Computed values

Ba4HfZrO8 (Cmmm) was studied in SevenNet-l3i5 (machine-learned potential), where its heat of formation equals -3.1 eV atom⁻¹.

The Ir_{Fe} defect in Fe3Ge (Pm-3m) (1 in 24) was studied in PBEsol (remark: doubtful), where its total spin magnetic moment of the cell equals 48.86 μ_B.

The (110) surface of VMnCoSi (F-43m) (7.9 Å film) was studied in vdW-DF (remark: doubtful: it includes the strain energy of another functional's geometry), where its E_surf equals 2.0 J m⁻².

The neutral V_{La} defect (site 2 of 2) in LaGe3 (R-3m) (48-atom cell) was studied in r2SCAN, where its density of states N(E) averaged over approximately E_F ± 0.4 eV equals 0.427 states/eV per atom.

The neutral Li_{Nb} defect (site 3 of 3) in LiNb4O6 (Pmmm) (33-atom cell) was studied in r2SCAN (remark: doubtful: the average over energy may be far from the value at the Fermi level itself, and can even change the other way), where its density of states N(E) averaged over approximately E_F ± 0.4 eV equals 0.184 states/eV per atom.

Within r2SCAN+SOC, a (100) slab of Y2ZrP3 (I4/mmm) (9.7 Å film) is found to have a density of states N(E) averaged over approximately E_F ± 0.2 eV of 0.252 states/eV per atom.

Within MACE-MPA-0 (machine-learned potential), BaPt4Si4 (I4/m) is found to have a B_0 of 137 GPa.

Within PBEsol, BaZrIr (P4/nmm) is found to have a heat of formation of -0.5 eV atom⁻¹.